r²SCAN run on Y4MnOSe6 (P63mc) finished: electron effective mass = 3.60 electron masses
r2SCAN+rVV10 run on KAuBr2Cl2 (C2/c) finished: electron effective mass = 5.20 electron masses